[DFT-PBEsol] 87R-SiC, +1.6% biaxial strain in the (0001) plane: computed smallest direct gap = 2.972 eV; vs experimental value: unstrained SiC (3C, F-43m): smallest direct gap 6.0 eV (298 K)
[DFT (LDA)] monoclinic AlCdAuTe3 in Cm, No. 8 (remark: doubtful: it includes the strain energy of another functional's geometry): energy of formation = -0.27 eV/atom
[DFT-PBEsol] tetragonal Mn5V4 in I4/mmm, No. 139, +3% shear strain between [001] and [100]: density of states within about 0.2 eV of the Fermi level = 0.972 states/eV per atom, energy relative to the unstrained cell = 2.958 meV/atom, shear stress = 2.784 GPa
[PET-OMat-S (machine-learned potential)] SrMg2Ag4 in I4/mmm, +1% uniaxial strain along [110]: energy relative to the unstrained cell = 0.392 meV/atom, uniaxial stress, positive in tension = 0.578 GPa
[DFT-HSE06] cubic PdY in Pm-3m, No. 221 (remark: doubtful: it includes the strain energy of another functional's geometry): energy of formation = -1.03 eV/atom; vs experimental value: PdY (phase not stated): formation enthalpy -190 kJ/mol, or -0.984 eV/atom (298 K, high temperature calorimetry)
[PET-OMAD-S (machine-learned potential)] orthorhombic K4Au2PBi in Amm2, No. 38, -1% uniaxial strain along [100]: energy relative to the unstrained cell = 0.166 meV/atom, uniaxial stress, positive in tension = -0.137 GPa
[rev-vdW-DF2] tetragonal Ag2SrTe2 in I4/mmm, No. 139: shear modulus (Hill average) = 13.36 GPa, Young's modulus (Hill average) = 36.54 GPa, energy relative to the P-3m1 structure = 66.52 meV/atom, Poisson's ratio (Hill average) = 0.367, longitudinal speed of sound in a polycrystal = 3.099 km/s
[DFT-r2SCAN] CoRhAl in F-43m, on the lattice of CoCuAl: mean distance to the nearest neighbour = 2.372 Å, mean distance from the Rh site to its 8 nearest neighbours = 2.372 Å